With r2SCAN, we obtain for MgCr4Se8 (F-43m, No. 216) an averaged Mg self-IFC of 112 N/m, an averaged Cr self-IFC of 120 N/m and an averaged Se self-IFC of 112 N/m.

With r2SCAN, we obtain for Li3Zn2SbO6 (C2/m, No. 12) a 1D u_rms(Li) at 0 K of 0.098 Å, a 1D u_rms(Zn) at 0 K of 0.042 Å, a 1D u_rms(Sb) at 0 K of 0.030 Å and a 1D u_rms(O) at 0 K of 0.055 Å.

Calculations on trigonal yttrium oxysulphide with r2SCAN yield a highest phonon frequency ω_max of 571 cm⁻¹, a highest long-wavelength LO phonon frequency ωLO of 570 cm⁻¹, an average phonon frequency of 288 cm⁻¹, a θD (from mean phonon frequency) of 552 K, a widest gap in the phonon density of states of 0 cm⁻¹ and a zero-point vibrational energy (ZPVE) of 53.6 meV/atom.

Calculations on hexagonal Sb2Te with r²SCAN+rVV10 yield a thermal expansion coefficient along the a axis at 300 K of 8.6 ×10⁻⁶ K⁻¹, a linear thermal expansion coefficient αb at 300 K of 8.6 ×10⁻⁶ K⁻¹ and a c-axis CTE at 300 K of 27.0 ×10⁻⁶ K⁻¹.